Simulation summary

Within HSE06, Sr6Ca2N4Se [R3m] is found to have an energy of mixing ΔE_mix (reference states: Ca8N4Se and Sr8N4Se, both in space group F-43m) of 0.735 meV atom⁻¹.